First-principles data

oxidation of the germanium model compound Ge(GeH₃)(OH)F–GeH₃ at its Ge–Ge bond by the HO₂⁻ anion in water, 3 additional explicit water molecules, 1 M etchant, stepwise oxidation; ωB97M-V/SMD//B3LYP-D4 (remark: this method missed its lab check; probably too high, as this functional overestimates saddles with a long O-O bond; ωB97M-V's barriers for Ge and SiGe are far above those from measured etch rates); Gibbs free energy barrier at 25 °C (largest rise from the reactants or any preceding minimum) 75.3 kJ/mol; log10 of the Eyring rate constant per bond (s⁻¹) at 25 °C and 1 M etchant -0.4; log_10 of the second-order transition-state theory rate constant per bond in M⁻¹ s⁻¹ (25 °C, dilute limit) 2.1
aq. H₂O₂ oxidation of Ge(OH)F₂-SiH₃ (Ge-Si bond, SiGe cluster model), with 3 more explicit water molecules and 1 mol dm⁻³ etchant, oxidation in more than one step, not the most favourable route found; r2SCAN-D4/SMD//B3LYP-D4 (remark: this method missed its lab check; rough, as a constrained structure stands in for a saddle; ωB97M-V's barriers for Ge and SiGe are far above those from measured etch rates); Gibbs free energy barrier at 25 °C (largest rise from the reactants or any preceding minimum) 34.4 kJ/mol
the aqueous cleavage of the Si-O bond of Si(OH)F2-OH by HF with HCl, 3 further explicit waters, etchant at 1 mol/L, its parts already together, associative path; r2SCAN-D4/SMD//B3LYP-D4 (remark: this method missed its lab check); Gibbs free energy barrier at 25 °C (largest rise from the reactants or any preceding minimum) 37.4 kJ/mol; common logarithm of the transition-state theory (TST) rate per bond per second with 1 molar pre-associated etchant at 25 °C 6.2
Zr-O bond breaking by H₃PO₄(aq) in ZrO₂ modeled as a Zr(OH)F₂-OZr(OH)₃ cluster, +3 explicit H₂O, c(etchant) = 1 mol/L, metal first coordinates the entering group, alternative to the most favorable path found; LC-ωPBE-D3(BJ)/SMD//B3LYP-D4 (remark: this method missed its lab check; the metal has fewer neighbors than in many solids, so may react far more easily than its film; the metal may hold too few waters; ωB97M-V's barriers on metals are below measured ones; forms with a further bridge, which can be much lower, were left out); Gibbs free energy barrier at 25 °C (largest rise from the reactants or any preceding minimum) 56.7 kJ/mol